First-principles data

The (110) surface of RhW in P4/mmm (5.8 Å film) was studied in MS-PBEl (remark: doubtful: it includes the strain energy of another functional's geometry), where its specific surface energy equals 3.47 J/m2.
Within r2SCAN, Sn substituting for Al (site 3 of 5) in Ba2Al7Ge in P-4m2 (1 in 28) is found to have a lattice parameter a of 4.656 Å, a cell length c of 11.01 Å, an average distance from the dopant site to its 4 nearest neighbors of 2.762 Å and a volume change per atom of 0.962 %.
Within r2SCAN, CoRh4 in R-3m is found to have a net magnetic moment μ of 0.53 μB per atom.
Within PET-OMat-S (machine-learned potential), Au at the Mo position (Au_{Mo}) in D019 Co3Mo (1 in 6) is found to have a substitutional energy of 1.80 eV.
Si at the As position (Si_{As}) in AsPd5Sc in P4/mmm (1 in 4) was studied in LDA (remark: doubtful: it includes the strain energy of another functional's geometry), where its substitutional energy equals -0.99 eV.
CdSiN2 in I-42d was studied in HSE06, where its formation energy equals -0.61 eV atom⁻¹.
Cd6SeTe5 in P1 was studied in TPSSh, where its theoretical maximum bandgap in the neighbourhood of the Fermi energy equals 1.294 eV and its theoretical E_gap (HOMO-LUMO) equals 1.294 eV.
Within LDA, Cs2LiAgTiTe4 in P2 (remark: doubtful: it includes the strain energy of another functional's geometry) is found to have an alloy formation enthalpy from the C222 parent compounds Cs2Li2TiTe4 and Cs2Ag2TiTe4 of 1.068 meV/atom.
Within r2SCAN+SOC, the (100) surface of MgY2Cu2 in P4/mbm (7.6 Å film) (remark: doubtful) is found to have an average DOS within approximately ±0.2 eV of the Fermi level of 0.747 states/eV per atom.
P substituting for As (site 2 of 2) in In4As3Sb in I-42m (1 in 12) was studied in HSE06, where its theoretical maximum bandgap in the neighbourhood of the Fermi energy equals 0.293 eV and its theoretical E_gap (HOMO-LUMO) equals 0.293 eV.
The (010) surface of As2In3Sb in Cmc21 (11.4 Å film) was studied in LDA (remark: doubtful: it includes the strain energy of another functional's geometry), where its specific surface energy equals 0.52 J/m2.
S substituting for F in Rb2CaZnF6 in Fm-3m (1 in 24) was studied in HSE06, where its theoretical maximum bandgap in the neighbourhood of the Fermi energy equals 4.253 eV, its theoretical E_gap (HOMO-LUMO) equals 1.587 eV, its total magnetic moment per cell equals 1 μB and its maximum site-projected spin moment equals 0.525 μB.
Within r2SCAN+SOC, a neutral Pd vacancy (site 2 of 3) in La2Pd4Zn3In in P-4m2 (30-atom cell) is found to have an average DOS within approximately ±0.4 eV of the Fermi level of 0.571 states/eV per atom.
Within HISS, the (10-10) surface of La2Fe3 in P-3m1 (10.5 Å film) is found to have an average DOS within approximately ±0.2 eV of the Fermi level of 0.384 states/eV per atom, a spin polarization around the Fermi energy of -5.26 % and a maximum site-projected spin moment of 2.852 μB.
Si at the As position (Si_{As}) in Ag2AsS4Zn in I-4 (1 in 4) was studied in r2SCAN-L (remark: doubtful: it includes the strain energy of another functional's geometry), where its substitutional energy equals -2.70 eV.
Within PBEsol+SOC, hexagonal GdInO3 (remark: doubtful) is found to have a maximum site-projected spin moment of 6.738 μB and a maximum absolute local orbital moment of 0.019 μB.
Mg8Pt6Sc in R-3 was studied in PBEsol, where its formation energy equals -0.72 eV atom⁻¹.
Co2Ni2PdSi10 in Imm2 was studied in revTPSS, where its average DOS within approximately ±0.4 eV of the Fermi level equals 0.192 states/eV per atom.
The (11-20) surface of AgCl5Na4 in R-3m (4.0 Å film) was studied in r2SCAN, where its electron affinity χ equals 2.20 eV.
Within HSE06, the (010) surface of In2PSb in Cm (6.6 Å film) is found to have a theoretical minimum direct band gap of 1.228 eV.
Within PBEsol, RhSn4 in I41/acd is found to have a formation energy of -0.32 eV atom⁻¹.
Br at the Te position (Br_{Te}) in CdCu2S2SiTe2 in C2 (1 in 8) was studied in BEEF-vdW (remark: doubtful: it includes the strain energy of another functional's geometry), where its substitutional energy equals 0.42 eV.
Within optPBE-vdW, a neutral Ir-on-Bi antisite in IrBiO4 in P-1 (36-atom cell) is found to have an average DOS within approximately ±0.4 eV of the Fermi level of 0.538 states/eV per atom.
Within r2SCAN, GeSc2Te4 in I-4m2 is found to have a theoretical electronic band gap of 0.47 eV.